DFT (PBEsol) predicts that a lone Mn adatom on biaxially stretched single-layer WS2 (3% tensile strain) (remark: the same calculation in r2SCAN+rVV10 missed its lab check on barriers; a closer site of lower spin may have been missed; functionals disagree on its spin) has a hopping barrier along the easiest diffusion direction of 0.396 eV.
LC-ωPBE-D3(BJ)/SMD//B3LYP-D4 gives the reaction in which water breaks the Si-H bond of aqueous SiH(OH)2-H (extra explicit H2O: 3, medium: pure water, mechanism: associative) (remark: this method missed its lab check; the change with temperature is unreliable) a log10 of the Eyring rate constant per bond (s⁻¹) in pure water at 80 °C of -3.8 and a log10 of the Eyring rate constant per bond (s⁻¹) in pure water at 160 °C of -2.3.
RPBE on r2SCAN geometries gives Ir impurity in orthorhombic molybdenum hemicarbide (Mo2C) (space group Pbcn, No. 60) (rich limits from the elemental reference phases or the onset of spontaneous vacancy formation, neglecting secondary compound phases) (remark: not checked against measurements; a lower, disordered structure isn't counted; this route is in doubt) an equilibrium Ea for interstitial diffusion from the ground-state site, Mo-rich of 5.06 eV and an equilibrium Ea for interstitial diffusion from the ground-state site, C-rich of 5.34 eV.
HSE06 hybrid DFT predicts that a complex of antimony on a lattice site and tellurium on a lattice site in diamond cubic elemental silicon (space group Fd-3m, No. 227) (net magnetization 1 μB (q = +2), 0 μB (q = +1)) (remark: it has rearranged away from the named sites; the pair isn't bound at some charges; such energies were too low in their lab check) has a vertical emission energy for radiative electron capture at charge state +2 of 0.59 eV and a vertical valence-band-to-defect transition energy, initial charge +2 of 0.55 eV.
ωB97X-D3(BJ) gives the exit-channel complex of the protolysis RhF5I(g) + HI(g) → RhF4I2(g) + HF(g) (doublet spin state) (remark: spin-contaminated) a r(F–H) for the extra bond linking the two reactants of 1.41 angstrom, a F-H Mayer bond order (extra bond between the reactants) of 0.19, an iodine–iodine distance for the additional bond joining the two reactants of 5.19 angstrom, an iodine–iodine Mayer bond order for the additional bond joining the two reactants of 0.14, a Hirshfeld fragment charge (first reactant) of -0.49 e and a Nα − Nβ on the first reactant fragment of 0.04.
r2SCAN with HSE06 band edges gives vanadium (V, which isn't a vacancy) on Zn's site in Zn4SeS3 (space group P-43m) (an ordered alloy) (remark: this method missed its lab check on levels) a 0–0 transition energy for hole capture starting from charge state 0 of 1.77 eV, a structural relaxation energy after a defect of charge 0 captures a hole of 0.47 eV, a mean phonon energy Eph for capture of a hole by the 0 charge state of 31 meV, a lower bound on the electron–phonon coupling strength (Huang–Rhys S) for hole capture at defect charge 0 of 14.9, a ΔEb (classical, nonradiative hole capture, q = 0) of 0.89 eV and a full width at half maximum of the emission band at room temperature for hole capture at charge 0 of 0.39 eV.
r2SCAN on HSE06 geometries predicts that Mg on Al's site next to Zn on Al's site in wurtzite AlN (space group P63mc) (charge -1, spin 1/2, about Cs symmetry) has a sum of Al atomic spin populations of 0.00 electrons, a sum of Mg atomic spin populations of 0.01 electrons, a sum of N atomic spin populations of 0.93 electrons and a sum of Zn atomic spin populations of 0.06 electrons.
harmonic transition-state theory on RPBE//rev-vdW-DF2 predicts that the dissociation of adsorbed Co(CO)3(NO) into adsorbed Co(CO)3 and NO on the Al/Co-terminated CoAl(110) surface bearing 2.2 CH3CH(CH2)CH3 per nm² (cell cross-section 0.91 nm^2) (remark: an adsorbed state may be short-lived; it may split as it lands; the layer rearranges into a higher form than its reference, and a lower one may exist; the barrier may be far too high, as the top wasn't joined to the reactant; no saddle, as the path falls straight to the products; may be too fast, as any rise to the separated fragments isn't counted) has a decadic logarithm of the forward rate coefficient in s⁻¹ at 200 °C of 5.8, a decadic logarithm of the forward rate coefficient in s⁻¹ at 300 °C of 6.9 and a decadic logarithm of the forward rate coefficient in s⁻¹ at 400 °C of 7.7.
r2SCAN+rVV10 predicts that the ligand transfer F* + TiCl4 → Cl* + TiFCl3, which hands Cl to a top Ca atom (originally bonded to 7 F) on CaF2(111) (1.52 nm² cell) (remark: not checked against measurements) has an E_ads before reaction (negative = bound) of -1.15 eV, a ΔE_rxn (separated reactants → separated products) of -0.40 eV, a reaction energy before product desorption, relative to the separated reactants of -1.55 eV and an E_des(product) of 1.14 eV.
ωB97X-D3(BJ) predicts that the reactant complex of the gas-phase ligand exchange Ni(acac)2 + Al(CH3)3 → Ni(acac)(CH3) + Al(acac)(CH3)2 (triplet; acac: acetylacetonate) has a Ni–O distance (bond broken in the reaction) of 2.00 angstrom, a Mayer bond order of the Ni–O bond broken in the reaction of 0.69, an Al–C distance (bond broken in the reaction) of 2.01 angstrom, a Mayer bond order of the Al–C bond broken in the reaction of 0.90, a r_Ni–C (bond formed during the reaction) of 2.54 angstrom and a Mayer bond order of the new Ni–C bond made by the reaction of 0.21.
rev-vdW-DF2 gives MoO2(acac)2 on Mo(321) bearing 16.2 B per square nanometre (1.67 nm² cell, acac: acetylacetonate) a shortest Mo(adsorbate)–Mo(surface) bond length of 2.79 angstrom, a minimum bond length from adsorbed-species oxygen to surface molybdenum of 2.08 angstrom, a maximum C–C bond distance in the adsorbate of 1.50 angstrom, a length of the longest Mo-O bond within the adsorbed species of 2.11 angstrom and a length of the longest C-O bond within the adsorbed species of 1.31 angstrom.
r2SCAN meta-GGA predicts that an O atom (bonded to 3 In and 1 Zn; 3.56 Å from the defect) at interstitial H (charge +1; as a hydroxyl; nearest metals Ga at 2.7 Å, In at 2.7 Å, In at 2.8 Å, In at 2.9 Å and In at 3.0 Å) in amorphous multicomponent oxide with In, Ga and Zn cations in a mole ratio of 4:1:1 (remark: such values missed their lab check; a learned potential made the glass; includes a lasting rearrangement of the glass) has an oxygen-17 quadrupolar coupling C_Q of -2.04 MHz and an EFG tensor asymmetry of 0.27.
r2SCAN+rVV10 predicts that the removal of one surface atom as NH3(g) on β-Si3N4(10-10) with 4.5 NH2 and 4.5 NH per nm², after adsorbing 6.0 HF per nm² (1.32 nm² cell) (remark: not checked against measurements; an upper bound) has a ΔE_rem (minimum over sites found, any ligands supplied by the surface) of 0.47 eV.
HSE06 hybrid DFT gives a complex of sulfur on the oxygen site and a fluorine interstitial in alpha-quartz silicon(IV) oxide (lowest-energy configuration for each charge state) (remark: the supercell may bias an open shell's anisotropy; not checked against measurements) a thermodynamic transition level ε(+1/0) relative to the valence band maximum at a hydrostatic volumetric strain of -1.5% of 2.245 eV, a thermodynamic transition level ε(+1/0) relative to the valence band maximum at a hydrostatic volumetric strain of +1.5% of 2.138 eV, a CTL (+1/0) referenced to the valence band edge, -2% in-plane biaxial strain on (001) of 2.382 eV, a CTL (+1/0) referenced to the valence band edge, +2% in-plane biaxial strain on (001) of 1.996 eV, a defect level E(+1/0) − Ev in the most stable orientation, uniaxially stressed along [100] to -1% strain of 2.217 eV and a defect level E(+1/0) − Ev in the most stable orientation, uniaxially stressed along [100] to +1% strain of 2.123 eV.
r2SCAN meta-GGA gives the Ge atom at the Mo/Ta coincidence interface with Mo(110) ∥ bcc Ta(110) (1 solute per 0.63 nm², 9:8 surface unit cell match, twist angle 19.5°, Ta strain 1.1% and 1.1%) (remark: this method missed its lab check; an idealized interface, with no sites tried inside the Ta; an atom of the conductor has entered the other material) a Rice-Wang strengthening energy per solute atom (positive = strengthening, negative = embrittling), solute remaining on the Ta surface of -1.25 eV and a change in work of separation per unit area (solute on the Ta fracture surface) of -0.32 J/m².
r2SCAN+rVV10 predicts that Au_5 on TiN(111):F, with F in all sites of the next N layer (best structure from the search, no reaction with the substrate) (remark: this method missed its lab check; the intact adatom is only metastable; a larger cell may hold a lower, longer shape; an idealized termination) has an average adatom–adatom binding energy per atom of the cluster, isolated-adatom reference (positive = attractive) of 1.57 eV.
CCSD(T)//ωB97X-D3(BJ) predicts that dissociative electron attachment to gas-phase GeF4(OH2) giving GeF3(OH2)⁻ (a weakly bound complex of fragments) + F (remark: not checked against measurements) has a thermodynamic threshold (T = 0 K) of 1.37 eV.
DD-PBE0 on HSE06 geometries gives gold on the magnesium site in B1 magnesium monoxide (charge 0, spin 1/2, about D4h symmetry, nucleus: Mg with 6 O at 1.93 to 2.13 Å, 4.3 Å from the atom with the most spin, mean of 2 alike) (remark: the isotropic part lacks core polarization) an isotropic HFCC of magnesium-25 of 0.59 MHz and a ²⁵Mg axial hyperfine parameter b (A∥ = a + 2b) of 0.00 MHz.
a collision-limit estimate on ωB97M(2)//PBE0-D3(BJ) gives the gas-phase reaction [Li(OtBu)]2 → 2 Li(OtBu) (remark: not checked against measurements) an upper-limit estimate of log10(k∞ / s⁻¹) at T = 200 °C of -8.3, an upper-limit estimate of log10(k∞ / s⁻¹) at T = 300 °C of -3.6 and an upper-limit estimate of log10(k∞ / s⁻¹) at T = 400 °C of -0.4.
B3LYP-D4/C-PCM predicts that the fourth transition state in the aqueous cleavage of the Si-Si bond of SiF3-SiH2F (a cluster model of silicon) by F⁻ (3 further explicit waters, etchant at 1 mol/L, associative path; at this point: 2 H transfers) has a d(Si–Si) for the bond to the leaving group of 5.370 angstrom and an imaginary frequency magnitude of 744 cm^-1.
DFT-LDA predicts that polar orthorhombic Hf0.5Zr0.5O2 whose cation sites are 6.25% Al and 3.12% Ti, with 1.56% of the O sites vacant to compensate (unstressed, a single quasi-random Zr15Hf14Al2TiO63 supercell, uniform P reversal in which polar and spacer layers trade places) (remark: the same calculation in r2SCAN+rVV10 missed its lab check; real films switch at far lower fields) has an intrinsic Ec from the steepest slope of the path (forward) of 7.4 MV/cm and a theoretical intrinsic coercivity from the steepest slope of the polarization-reversal path, backward of 5.9 MV/cm.
r2SCAN meta-GGA gives intergranular copper diffusion along the Σ3(111)[1-10] symmetrical tilt boundary in fcc rhodium (remark: this method missed its lab check) a migration energy of the Cu–vacancy pair on Rh sites along [1-10] of 1.51 eV and a migration energy of the Cu–vacancy pair on Rh sites along [11-2] of 1.51 eV.
r2SCAN meta-GGA gives cubic zirconium(III) nitride (ZrN) (space group Fm-3m, No. 225) ([110] tensile deformation with full transverse and shear relaxation) a small-strain Young's modulus of 357 GPa.
r2SCAN meta-GGA gives Zn at the Σ5 (310)[001] symmetric tilt grain boundary in bcc W (substitutional at W site, 6.3 solute atoms/nm²) (remark: the solute changed the boundary's structure) a minimum Zn-W distance of 2.55 angstrom, a minimum Zn-Zn internuclear distance of 3.17 angstrom, a Zn solute Bader net charge of -0.49 e and a segregation-induced normal expansion of the grain boundary, relative to the undecorated boundary of -0.39 angstrom.
r2SCAN on HSE06 geometries gives Mn on Si's site in Si2N2O (space group Cmc21) (charge 0, spin 3/2, about C1 symmetry, nucleus: Si with 1 O at 1.62 Å and 3 N at 1.70 to 1.73 Å, 3.02 Å from the atom with the most spin) (remark: the isotropic part lacks core polarization) a ²⁹Si a_iso of -7.47 MHz and an axial component b of the ²⁹Si hyperfine tensor (A∥ = a + 2b) of -0.76 MHz.
transition-state theory on rev-vdW-DF2//r2SCAN+rVV10 gives the reaction O-H* + O-AlMe(OiPr)* → (O)2Al(OiPr)* + CH4 (later ligand exchange; following O-H* + AlMe2(OiPr) → O-AlMe(OiPr)* + CH4; the grafted Al is bonded to one O and one OH of the surface) on amorphous Ta2O5 with an areal OH density of 4.7 groups/nm² (periodic surface cell, 1.27 nm²) (remark: r2SCAN+rVV10 missed its lab check on barriers; may be largely strain; one patch of a glass that a learned potential made) a decadic logarithm of the kinetic constant for passing over the barrier, k in s⁻¹, at 100 °C of 1.1, a decadic logarithm of the kinetic constant for passing over the barrier, k in s⁻¹, at 200 °C of 3.5, a decadic logarithm of the kinetic constant for passing over the barrier, k in s⁻¹, at 300 °C of 5.0 and a decadic logarithm of the kinetic constant for passing over the barrier, k in s⁻¹, at 400 °C of 6.1.
r2SCAN+rVV10 predicts that a RuAl(110)/FE-Hf0.5Zr0.5O2(001) (Pca2_1)/RuAl(110) junction at zero bias (short circuit) (8 cation planes thick, ordered alloy, CsCl-type RuAl strained to fit the film, abrupt single-domain model, polarization counted from cubic fluorite, with 1 O added for each outermost cation at its top interface) (remark: not checked against measurements; an electrode reconstructed; such voltages were far off in lab checks, mostly with the wrong sign) has a Vbi at D = 0 (top electron barrier minus bottom) of -0.08 V.
r2SCAN on r2SCAN+rVV10 geometries gives a C atom (in C4F5; bonded to 2 F and C; C-F 1.32 to 1.33 Å, C-C 1.34 Å) of reacted hexafluorobutadiene (split into C4F5 (on O) and F (on Hf)) on amino-functionalized (001) facet of monoclinic-phase HfO2, carrying 3.8 NH2 bridges and 3.8 OH bridges per nm² (coverage 0.95 × 10¹⁴ cm⁻²) (remark: the surface is metastable, as it has a lower form; other products may be lower) a Q_Bader of C (ground state) of 1.06 e, a QTAIM charge of C in the presence of the core hole, including the hole's charge of 0.22 e and a change in adsorbate Bader electron population from the ground state to the core-hole state (overestimates electron transfer) of 0.26.
r2SCAN on r2SCAN+rVV10 geometries predicts that the reaction Al-N + H2 → Al-H + H-N of one molecule with one Al-N bond in glassy Al3O3N (site-averaged over 3 representative bonds) (remark: the same calculation in r2SCAN+rVV10 missed its lab check on reaction energies; a learned potential made the glass; the search is unsure in glasses with a metal; at some sites the attacked bond doesn't fully break) has an E(product) − E(empty glass) − E(free molecule) of 2.01 eV.
HSE06 (partly with r2SCAN force constants) + T-matrix and Boltzmann transport predicts that carbon on the oxygen site in wurtzite zinc monoxide (q = +3, spin 1/2, relaxed to a structure like C_i + adjacent vacancy, phonon-electron scattering omitted, mean over directions) (remark: the same calculation in r2SCAN missed its lab check on dopants that give free carriers; the defect's scattering is probably a little low; leaves out scattering by the defect's spin or reorientation; rough, as an atom is too loosely held to be harmonic) has a lattice thermal conductivity at room temperature for a defect concentration of 1 × 10¹⁷ cm⁻³ of 53.7 W/(m K), a phonon heat conductivity for 1 × 10¹⁸ defects per cubic centimetre at room temperature of 50.4 W/(m K), a lattice thermal conductivity κl (300 K, 1e19 defects/cm³) of 35.6 W/(m K), a lattice thermal conductivity at room temperature for a defect concentration of 1 × 10²⁰ cm⁻³ of 13.9 W/(m K) and a lattice thermal conductivity κL (300 K, 1e21 defects/cm³) of 3.27 W/(m K).
r2SCAN+rVV10 gives an O atom (bonded to Ru, and to Ga of the surface; one of 2 alike) of intact adsorbed RuO4 on bare GaAs(110) (coverage 0.74 per nm²) (remark: partly dissociated, with a bond stretched by over 18%; a bond of the surface opens) an O-Ru bond distance of 1.89 angstrom, a bond length between adsorbate O and surface Ga of 1.89 angstrom and a vertical distance above the highest heavy atom of the adsorbate-free surface of 0.5 angstrom.
r2SCAN+rVV10 gives vacancy-compensated Er-doped Pca2₁ HfO2, Er on 6.25% of cation sites and vacancies on 1.56% of O sites ((111) layer under equibiaxial strain of +2%, one Hf30Er2O63 special quasi-random cell, domain-wall-free switching with interchange of spacer and polar sublayers) (remark: this method missed its lab check; another path to the same state is lower; real films switch at far lower fields) an intrinsic Ec from the steepest slope of the path (forward) of 15.7 MV/cm and a theoretical intrinsic coercivity from the steepest slope of the polarization-reversal path, backward of 13.7 MV/cm.